| Formula | Symmetry | Theory | DOS near E_F (about ±0.4 eV) [states/eV per atom] | Spin polarization near the Fermi level [%] | Maximum site-projected spin moment [μ_B] |
|---|---|---|---|---|---|
| Ti3Au4 | I4/mmm | r2SCAN meta-GGA | 0.549 | 14.43 | 0.555 |